{"compound": "Sc2Al6AsP3", "space_group": "Amm2", "method": "r²SCAN", "volume [Å³ per atom]": 18.1}